Computed values

Task: estimate the r2SCAN meta-GGA result for Hf2ZnGa (P4/mmm).
Answer: plasma frequency 3.97 eV, rms Fermi velocity 4.07 ×10⁵ m/s, resistivity times mean free path 13.6 ×10⁻¹⁶ Ω m², lowest plasma frequency 3.04 eV, highest plasma frequency 4.36 eV and resistivity times mean free path along best axis 11.5 ×10⁻¹⁶ Ω m²

Task: estimate the r2SCAN meta-GGA result for Ce2Al3Ge4 (Cmce).
Answer: plasma frequency 2.81 eV, rms Fermi velocity 4.02 ×10⁵ m/s, resistivity times mean free path 30.0 ×10⁻¹⁶ Ω m², lowest plasma frequency 1.64 eV, highest plasma frequency 4.13 eV and resistivity times mean free path along best axis 17.8 ×10⁻¹⁶ Ω m²

Task: estimate the r2SCAN meta-GGA result for TiNi2B4 (Immm).
Answer: plasma frequency 3.16 eV, rms Fermi velocity 2.86 ×10⁵ m/s, resistivity times mean free path 17.0 ×10⁻¹⁶ Ω m², lowest plasma frequency 2.68 eV, highest plasma frequency 3.39 eV and resistivity times mean free path along best axis 13.6 ×10⁻¹⁶ Ω m²

Task: estimate the r2SCAN meta-GGA result for La2PtSn2 (C2/m).
Answer: plasma frequency 2.14 eV, rms Fermi velocity 2.67 ×10⁵ m/s, resistivity times mean free path 33.0 ×10⁻¹⁶ Ω m², lowest plasma frequency 1.72 eV, highest plasma frequency 2.39 eV and resistivity times mean free path along best axis 28.8 ×10⁻¹⁶ Ω m²

Q: What does r2SCAN meta-GGA give for SrMg2RhZn (P4/mmm)?
A: The plasma frequency is 4.62 eV, the rms Fermi velocity is 6.57 ×10⁵ m/s, the resistivity times mean free path is 17.6 ×10⁻¹⁶ Ω m², the lowest plasma frequency is 4.56 eV, the highest plasma frequency is 4.64 eV and the resistivity times mean free path along best axis is 15.8 ×10⁻¹⁶ Ω m².

Q: What does r2SCAN meta-GGA give for Zr2ZnSi (P2_1/m)?
A: The plasma frequency is 3.74 eV, the rms Fermi velocity is 4.04 ×10⁵ m/s, the resistivity times mean free path is 14.9 ×10⁻¹⁶ Ω m², the lowest plasma frequency is 2.39 eV, the highest plasma frequency is 5.11 eV and the resistivity times mean free path along best axis is 7.74 ×10⁻¹⁶ Ω m².

Q: What does r2SCAN meta-GGA give for Ni6Cu2N (Fm-3m)?
A: The plasma frequency is 3.35 eV, the rms Fermi velocity is 2.44 ×10⁵ m/s and the resistivity times mean free path is 11.5 ×10⁻¹⁶ Ω m².

Task: estimate the r2SCAN meta-GGA result for Mg2Pd3In (P-3m1).
Answer: plasma frequency 6.72 eV, rms Fermi velocity 8.94 ×10⁵ m/s, resistivity times mean free path 10.3 ×10⁻¹⁶ Ω m², lowest plasma frequency 6.30 eV, highest plasma frequency 6.93 eV and resistivity times mean free path along best axis 9.74 ×10⁻¹⁶ Ω m²

Q: What does r2SCAN meta-GGA give for CaNi4Zn8 (I4/mmm)?
A: The plasma frequency is 5.50 eV, the rms Fermi velocity is 6.26 ×10⁵ m/s, the resistivity times mean free path is 10.6 ×10⁻¹⁶ Ω m², the lowest plasma frequency is 4.18 eV, the highest plasma frequency is 6.06 eV and the resistivity times mean free path along best axis is 8.88 ×10⁻¹⁶ Ω m².

Task: estimate the r2SCAN meta-GGA result for Ba4Ir3Ag (Pm).
Answer: plasma frequency 1.59 eV, rms Fermi velocity 3.99 ×10⁵ m/s, resistivity times mean free path 82.9 ×10⁻¹⁶ Ω m², lowest plasma frequency 0.90 eV, highest plasma frequency 2.38 eV and resistivity times mean free path along best axis 40.6 ×10⁻¹⁶ Ω m²

Task: estimate the r2SCAN meta-GGA result for YZr2Ga2 (P4/mbm).
Answer: plasma frequency 2.94 eV, rms Fermi velocity 3.02 ×10⁵ m/s, resistivity times mean free path 18.9 ×10⁻¹⁶ Ω m², lowest plasma frequency 2.66 eV, highest plasma frequency 3.42 eV and resistivity times mean free path along best axis 15.1 ×10⁻¹⁶ Ω m²

Q: What does r2SCAN meta-GGA give for Ti2MnNiRh2Al2 (P-4m2)?
A: The plasma frequency is 3.23 eV, the rms Fermi velocity is 3.87 ×10⁵ m/s, the resistivity times mean free path is 19.2 ×10⁻¹⁶ Ω m², the lowest plasma frequency is 3.07 eV, the highest plasma frequency is 3.53 eV and the resistivity times mean free path along best axis is 16.0 ×10⁻¹⁶ Ω m².

Task: estimate the r2SCAN meta-GGA result for HfZrAuZn (Amm2).
Answer: plasma frequency 3.80 eV, rms Fermi velocity 3.58 ×10⁵ m/s, resistivity times mean free path 12.9 ×10⁻¹⁶ Ω m², lowest plasma frequency 2.55 eV, highest plasma frequency 4.33 eV and resistivity times mean free path along best axis 9.50 ×10⁻¹⁶ Ω m²

Task: estimate the r2SCAN meta-GGA result for La2PtZn (P2_1/m).
Answer: plasma frequency 3.35 eV, rms Fermi velocity 4.08 ×10⁵ m/s, resistivity times mean free path 19.0 ×10⁻¹⁶ Ω m², lowest plasma frequency 3.19 eV, highest plasma frequency 3.57 eV and resistivity times mean free path along best axis 16.9 ×10⁻¹⁶ Ω m²

Q: What does r2SCAN meta-GGA give for BaMgIn6 (P4/mmm)?
A: The plasma frequency is 4.38 eV, the rms Fermi velocity is 8.46 ×10⁵ m/s, the resistivity times mean free path is 23.2 ×10⁻¹⁶ Ω m², the lowest plasma frequency is 3.20 eV, the highest plasma frequency is 4.87 eV and the resistivity times mean free path along best axis is 19.5 ×10⁻¹⁶ Ω m².

Task: estimate the r2SCAN meta-GGA result for Zn4GaAl (F-43m).
Answer: plasma frequency 9.50 eV, rms Fermi velocity 12.8 ×10⁵ m/s and resistivity times mean free path 7.39 ×10⁻¹⁶ Ω m²